First-principles data

Q: What does DFT-LDA give for a two-dimensional crystal of TaCoTe2 in P21/c, No. 14 (1 layer)?
A: The calculated band-gap energy is 0.00 eV.

Task: estimate the hybrid DFT (HSE06) result for an Y5RuCu4(110) slab in P4/mmm, No. 123 (7.2 Å film).
Answer: calculated band-gap energy 0.00 eV

Q: What does DFT-LDA give for a (010)-oriented film of Ru2CuAl3 (about 12 Å thick ({110} on the underlying cubic axes), with Ir for the outermost Ru)?
A: The calculated band-gap energy is 0.00 eV.

Q: What does mBEEF give for the (11-20) surface of CaYPd4Al2 in P-6m2 (4.3 Å film)?
A: The calculated band-gap energy is 0.00 eV.

Q: What does CAM-B3LYP give for CsI2 in C2/m (remark: doubtful: the step to a band edge, which was taken from another method's bands, may not hold here)?
A: The calculated band-gap energy is 4.92 eV.

Task: estimate the DFT (PBEsol) result for Nb2RhAl3 in P63/mmc, No. 194.
Answer: calculated band-gap energy 0.00 eV

Task: estimate the hybrid DFT (HSE06) result for a TiNb3(110) slab in Fm-3m, No. 225 (18.4 Å film).
Answer: calculated band-gap energy 0.00 eV

Q: What does DFT (PBEsol) give for the (001) surface of MgIr2O6 in P42/mnm (13.9 Å film)?
A: The calculated band-gap energy is 0.00 eV.

Task: estimate the MGGAC result for an In3Sb2(10-10) slab in P-3m1, No. 164 (17.0 Å film).
Answer: calculated band-gap energy 0.00 eV

Q: What does hybrid DFT (HSE06) give for an ordered ScTe0.5Se0.5(11-20) slab in P-6m2, No. 187 (7.7 Å film)?
A: The calculated band-gap energy is 0.00 eV.

Q: What does DFT (PBEsol) give for Cd2Zn3S2Te3 in R3m, No. 160 (remark: doubtful: the gap is so narrow that the bands may be crossed or inverted)?
A: The calculated band-gap energy is 0.04 eV.

Task: estimate the PBEsol+D3(BJ) result for LiBiF4 in I41/a.
Answer: calculated band-gap energy 4.73 eV

Q: What does DFT (PBEsol) give for the (010) surface of LuSeO3F in P21/m (6.9 Å film)?
A: The calculated band-gap energy is 4.16 eV.

Task: estimate the HISS result for ZrWCoSi2 in I-4m2, No. 119.
Answer: calculated band-gap energy 0.00 eV

Q: What does hybrid DFT (HSE06) give for a WTiSiGe3(100) slab in C2, No. 5 (6.3 Å film)?
A: The calculated band-gap energy is 0.00 eV.

Task: estimate the hybrid DFT (HSE06) result for a Tl2Cu2HfS4(010) slab in C2/m, No. 12 (5.6 Å film).
Answer: calculated band-gap energy 2.05 eV